Compound & Symmetry & Case & Theory & Calculated smallest direct gap [eV] \\
\hline
ordered ZnS$_{0.5}$Se$_{0.5}$ & P3m1, #156 & +1% biaxial strain in the (0001) plane & OFR2 & 1.688 \\
TiAuGa & F-43m & - & MS2 & 0.993 \\
YAlCO & R-3m & - & RS-DDH & 1.952 \\
Ga$_3$InCd$_2$O$_8$ & R-3m, #166 & - & DFT-HSE06 & 3.098 \\